Simulation summary

the reaction Ru(cymene)(chd)* → Ru(chd)* + cymene* on Ru(10-15) precovered with 0.6 cymene per nm², 1.69 nm² cell, chd: 1,3-cyclohexadiene, cymene: p-cymene
functional: harmonic transition-state theory on rev-vdW-DF2
remark: this method missed its lab check on clean surfaces' barriers; an adsorbate's ring lies on the surface, and has nearly left its metal; it may split as it lands; the barrier may be far too high, as the path may not begin at the reactant's lowest pose; the search may have missed a lower arrangement of the layer; may be too fast, as any rise to the separated fragments isn't counted
log10 of the forward rate constant in s⁻¹ (200 °C): 4.4
log10 of the forward rate constant in s⁻¹ (300 °C): 5.8
log10 of the forward rate constant in s⁻¹ (400 °C): 6.8

reaction Ta((CH3)3CN)(N(CH3)2)2(NH2)* → Ta((CH3)3CN)(N(CH3)2)(NH2)* + N(CH3)2* on N-terminated ε-TaN(10-11)
functional: RPBE//rev-vdW-DF2
remark: this method puts whole depositions too far uphill
reaction energy (each species adsorbed separately): -1.09 eV

polar Pca2₁ Hf0.5Zr0.5O2 with cation-site fractions of 3.12% Al and 3.12% P, zero stress, single Hf15Zr15AlPO64 SQS, single domain, axis 1 ∥ long axis, axis 3 ∥ P (fluorite reference)
functional: r2SCAN+rVV10
remark: not checked against measurements; uncertain, as one strain is very soft
piezoelectric constant d33: -2.0 pm/V
piezoelectric constant d31: -4.0 pm/V
piezoelectric constant d32: -2.1 pm/V
piezoelectric constant d15: -4.4 pm/V
piezoelectric constant d24: 7.5 pm/V

α-cristobalite SiO2(101) with 4.9 single Si-OH groups per nm², reaction O-Zr(NEtMe)3* + O3 → O-Zr(NEtMe)2(NMeCHMe-OOOH)* (oxidant's insertion; following O-H* + Zr(NEtMe)4 → O-Zr(NEtMe)3* + HNEtMe; the grafted Zr is bonded to one O and one OH of the surface), in-plane supercell area 1.63 nm²
functional: rev-vdW-DF2//r2SCAN+rVV10
remark: not checked against measurements; a higher saddle may lie on the way; a spin crossing wasn't calculated; one determinant describes ozone poorly
transition-state energy (relative to the separated reactants): -1.14 eV
reverse barrier (from an intermediate): 1.26 eV

HCHO adsorbed on Mo(110) precovered with 3.6 PF3 per nm², 1.12 nm² cell
functional: RPBE//rev-vdW-DF2
remark: the same calculation in rev-vdW-DF2 missed its lab check on clean surfaces
adsorption energy (negative if bound): -1.59 eV
change in adsorption energy from the clean surface (positive if weaker): -0.02 eV

rhodium (Fm-3m, no. 225), silver atoms randomly occupying rhodium lattice sites, N_defects/N_sites = 2.9/100, static ions, directional average
functional: LDA + Kubo-Greenwood on PBEsol geometries
residual resistivity: 6.6 μΩ cm
residual resistivity per defect concentration: 2.3 μΩ cm per % of sites

monoclinic hafnium oxide, complex of hafnium-site niobium and oxygen-site fluorine, charge -1, spin 1/2, on the O site with 3 Hf at a mean 2.08 Å, about C1 symmetry, nucleus: F with 2 Hf at 2.09 to 2.22 Å and 1 Nb at 2.24 Å, part of the defect, 2.24 Å from the atom with the most spin
functional: HSE06
remark: this charge is never the stable one
net spin on the atom (in its Voronoi cell): 0.015 electrons
net p spin on the atom (in its PAW sphere): 0.001 electrons

aluminum fluoride, primary knock-on aluminum atom, α-AlF3, PKA with 6 F neighbours, 176-atom cell, T = 0 K, launched ~3° off [10-10], 40° off the nearest bond, impact parameter 1.1 Å with the F atom 1.4 Å ahead, one run, PKA energy 81 eV
functional: r2SCAN molecular dynamics
distance of the struck atom from its site (at 408.01 fs): 4.96 Å
distance of the struck atom from its site (at 610.06 fs): 4.39 Å

reaction CuI* → Cu* + I* on Al/Cu-terminated θ-CuAl2(101)
functional: harmonic transition-state theory on r2SCAN+rVV10//rev-vdW-DF2
remark: the same calculation in rev-vdW-DF2 missed its lab check on barriers
log10 of the forward rate constant in s⁻¹ (200 °C): 11.6
log10 of the forward rate constant in s⁻¹ (300 °C): 11.7
log10 of the forward rate constant in s⁻¹ (400 °C): 11.7
log10 of the backward rate constant in s⁻¹ (300 °C, per site at unit coverages): 10.9
log10 of the reaction probability per collision from the gas (300 °C): 0.0

gas-phase proton-transfer reaction Ga(C2H5)2(OH) + H2O → Ga(C2H5)(OH)2 + C2H6
functional: CCSD(T)//ωB97X-D3(BJ)
reaction enthalpy at 298 K: -80.1 kJ/mol

bare (0001) surface of α-Al2O3, ordered monolayer of the carboxylic acid C8H8O2 (R-COOH → RCOO* + H*, R = benzyl, H* on a surface anion), surface density 5.11 molecules per nm², 2 in each cell
functional: BEEF-vdW on rev-vdW-DF2 geometries
remark: this kind of calculation missed its lab check; such changes were mostly too negative; includes a rearrangement of the surface
change in work function on coating (the step in the vacuum level, with no band bending): -0.76 eV

the aqueous cleavage of the Si-O bond of SiF-O at a corner of the prism Si6O9, on the edge between its two triangles, whose other corners bear H (a cluster model of SiO2) by acid hydrolysis with H3O⁺, 3 further explicit waters, etchant at 1 mol/L, associative path
functional: ωB97M-V/C-PCM//B3LYP-D4
remark: this method missed its lab check; a structure keeps a stray imaginary mode; probably too high, as the hydronium must stay beside the bond
Gibbs energy of the fourth transition state relative to the separated reactants (Si-O breaks, 25 °C): 110.8 kJ/mol

(001) face of silicon (2×1 structure, rest of the surface covered with H), band of the Si-Si stretch of SiH3 bonded to Si (mixed with the motion of the slab's own bonds; one mode per cell) at the reacting site after the step SiH3Cl(g) → SiH3* + Cl* (at the two atoms of one dimer (bare Si and bare Si)), 2.4 nm² per periodic cell
functional: r2SCAN+rVV10
remark: not checked against measurements; the product may have lower forms
infrared intensity (per cell, field normal to the surface): 0.0 km/mol

unmodified tantalum (110), ordered monolayer of the carboxylic acid C12H24O2 (R-COOH → RCOO* + ½ H2, R = undecyl), surface density 5.21 molecules per nm², 2 in each cell
functional: r2SCAN+rVV10 on rev-vdW-DF2 geometries
remark: not checked against measurements; a carboxylate has bent over, and binds through its carbon too
reaction energy per molecule (from the uncoated surface and the gas, negative if favourable): -4.35 eV

(2×1)-reconstructed Si(001) slab with the remaining surface sites capped by Cl atoms, reaction I* + H* → HI(g) (recombinative desorption) at the two atoms of one dimer (Ge-I and Ge-H), A_cell = 2.36 nm²
functional: transition-state theory on HSE06-D3(BJ)//r2SCAN+rVV10
remark: r2SCAN+rVV10 missed its lab check on barriers; the products lie above the transition state
log10 of the rate constant of crossing the barrier in s⁻¹ (400 °C): 0.9
log10 of the rate constant of crossing the barrier in s⁻¹ (600 °C): 3.7
log10 of the rate constant of crossing the barrier in s⁻¹ (800 °C): 5.6
log10 of the rate constant of crossing the barrier in s⁻¹ (1000 °C): 6.8

amorphous Al2O3 on amorphous InGaZnO4, Al atom (bonded to 4 O at 1.78 to 1.86 Å and 1 Cl at 2.49 Å; bonded to the added Cl; at the interface) at an O vacancy with added 2 Cl (charge +2; 1.2 Å into the amorphous InGaZnO4 from the interface) in a stack
functional: r2SCAN ΔSCF on HSE06 geometries
remark: atoms' shifts narrowly missed their lab check; one small model of the interface; includes a wider rearrangement of the stack; the frozen core made Al's shifts 12% off in test molecules
core-level Al 2p binding-energy shift (relative to the same atom without the defect): 1.34 eV

a-GaZnO (Ga:Zn = 5:1), O atom (bonded to 2 Ga and 1 Zn; 3.89 Å from the defect) at interstitial H (charge -1; as a hydroxyl; nearest metals Zn at 2.5 Å, Ga at 2.5 Å, Ga at 2.6 Å, Ga at 2.6 Å and Ga at 2.8 Å)
functional: HSE06 on r2SCAN geometries
remark: such values missed their lab check; a learned potential made the glass; metals trap two of the electrons
quadrupole coupling C_Q of ¹⁷O: 5.58 MHz

4H-silicon carbide, complex of silicon-site vanadium and silicon-site gallium, 4H polytype, charge -1, spin 1/2, on the hexagonal site of Si and the quasi-cubic site of Si, about Cs symmetry, nucleus: Si with 4 C at 1.84 to 1.90 Å, 3.12 Å from the atom with the most spin, mean of 2 alike
functional: PBEsol on HSE06 geometries
net spin on the atom (in its Voronoi cell): 0.008 electrons

NH2/NH-terminated β-Si3N4(0001) (6.0 and 6.0 nm⁻², respectively), reaction N-GaMe2* + NH3 + NH3 → N-GaMe(NH2)* + CH4 + NH3 (co-reactant's ligand exchange; following N-H* + GaMe3 → N-GaMe2* + CH4; the grafted Ga is bonded to one N and one NH2 of the surface), A_cell = 1.50 nm²
functional: r2SCAN+rVV10
zero-point correction to the activation barrier (from the adsorbed state): -0.09 eV
zero-point correction to the transition-state energy (relative to the separated reactants): 0.03 eV
zero-point correction to the co-adsorption energy of both molecules before reaction: 0.13 eV

atomic H adsorbed on Si-terminated CoSi2(111) precovered with 9.0 Cl per nm², 1.12 nm² cell
functional: r2SCAN+rVV10//rev-vdW-DF2
remark: the same calculation in rev-vdW-DF2 missed its lab check on clean surfaces; the surface itself rearranges; may include a further rebuilding of the surface
formation energy (against H2(g)): -0.35 eV
change in adsorption energy from the clean surface (positive if weaker): 0.15 eV

the reaction cyclo[CH2CH2CH2CH2CH2CH2CH2CH2]* → cyclo[CH2CH2CH2CH2CH2CH2CH2CH]* + H* on Pt(111)
functional: optB88-vdW//rev-vdW-DF2
remark: the same calculation in rev-vdW-DF2 missed its lab check
activation barrier from the adsorbed reactant: 0.81 eV
energy of the transition state relative to the gas-phase reactant: -0.17 eV

shorted FeCAP made of (001)-oriented Pca21 HfO2 and (0001)-oriented, nitrogen-terminated WN electrodes, 8 cation layers thick, NiAs-type WN strained to match the film, abrupt interfaces, single domain, polarization referenced to cubic fluorite
functional: RPBE on r2SCAN+rVV10 geometries
remark: not checked against measurements; the electrode is strained by up to 6.7%; an electrode reconstructed
out-of-plane electric field in the film (negative if it opposes the polarization): 17.7 MV/cm

Ta/Ni(100), single adatom at a close-packed step
functional: transition-state theory on r2SCAN+rVV10 with RPBE's prefactor
remark: this method missed its lab check on barriers; the adatom is metastable, as it's lower once it enters or rearranges the surface; the prefactor is assumed, and may be tenfold off
rate per path of descending the step by exchange (25 °C): 1100 s⁻¹
rate per path of descending the step by exchange (100 °C): 80000 s⁻¹
rate per path of descending the step by exchange (250 °C): 1.1e+07 s⁻¹
rate per path of descending the step by exchange (400 °C): 1.7e+08 s⁻¹

ordered Hf0.5Zr0.5O2 (Pc, no. 7), complex of a hydrogen interstitial and hafnium-site tungsten, polar orthorhombic phase, Hf and Zr in alternate (001) planes, charge 0, spin 1/2, about C1 symmetry, nucleus: Hf with 7 O at 2.04 to 2.28 Å, 3.82 Å from the atom with the most spin
functional: HSE06
remark: hardly checked against measurements for such a metal; the isotropic part lacks core polarization
principal ¹⁷⁷Hf hyperfine value (smallest in size): 6.02 MHz
principal ¹⁷⁷Hf hyperfine value (middle in size): 6.14 MHz
principal ¹⁷⁷Hf hyperfine value (largest in size): 7.45 MHz

GaN (P63mc), N vacancy at the threading edge (a-type) dislocation, Burgers vector 1/3⟨11-20⟩, line along [0001], glide plane (1-100), core structure: 8 ring, one defect per 10.4 Å of line
functional: r2SCAN
distance of its best site from the core's centre (charge +1): 0.3 Å
excess Voronoi volume of its best site in the clean core (charge +1): 4.4 %

bare RuAl(110) surface, ordered monolayer of the carboxylic acid C3H6O2 (R-COOH → RCOO* + ½ H2, R = ethyl)
functional: r2SCAN+rVV10 on rev-vdW-DF2 geometries
remark: this kind of calculation missed its lab check; r2SCAN+rVV10's magnetism here may be an artefact
packing density with the lowest energy per molecule (out of 3.19, 3.99 and 5.32): 5.32 molecules/nm²

breaking of the silicon–oxygen bond of Si(OSiH3)3-OH, a cluster mimicking SiO2, by the F⁻ anion with the NH4⁺ cation in water, explicit solvation by 3 extra waters, 1 molar etchant in preassociated form, associative channel
functional: ωB97M-V/SMD//B3LYP-D4
remark: this method missed its lab check
Gibbs energy barrier at 25 °C (largest rise from the reactants or any minimum reached first): 58.0 kJ/mol
log10 of the Eyring rate per bond in s⁻¹ (25 °C, 1 mol/L of preassociated etchant): 2.6

m-zirconia, complex of zirconium-site lanthanum and zirconium-site gallium, net charge -2 e
functional: r2SCAN
remark: such values missed their lab check
initial-state O 1s binding-energy shift from the perfect crystal (one atom 4.3 Å from the defect's centre): -0.55 eV

ruthenium substituting for molybdenum next to one hydrogen adatom in free-standing monolayer 2H-MoS2
functional: rev-vdW-DF2
remark: such values missed their lab check
transition level above valence band (+1/0): 0.85 eV
transition level below conduction band (+1/0): 0.87 eV
transition level relative to the vacuum level (+1/0): -5.31 eV
transition level above valence band (0/-1): 1.61 eV
transition level below conduction band (0/-1): 0.12 eV
transition level relative to the vacuum level (0/-1): -4.55 eV

bixbyite indium oxide (Ia-3, no. 206), silicon interstitial, BTE-RTA, T = 300 K, q = +4, n_def = 1e20 cm⁻³, carrier-phonon scattering not included
functional: HSE06 (partly with r2SCAN force constants) + T-matrix and Boltzmann transport
remark: the same calculation in r2SCAN missed its lab check on dopants that give free carriers; the defect's scattering is probably a little low
phonon frequency (below which 50% of the heat is carried): 1.2 THz
phonon mean free path (below which 50% of the heat is carried): 160 nm

wurtzite zinc oxide, zinc-site lead, M_tot = 0 μ_B at q = +2, M_tot = 1 μ_B at q = +1
functional: DD-r2SCAN
mass-weighted displacement ΔQ between the charge states (+2/+1): 1.78 amu^½ Å
largest displacement of an atom between the charge states (+2/+1): 0.18 Å

cubic yttrium oxide, yttrium-site cobalt, ground-state structure at each charge state q
functional: r2SCAN
remark: not checked against measurements
relaxation volume (charge 0): -12.2 Å³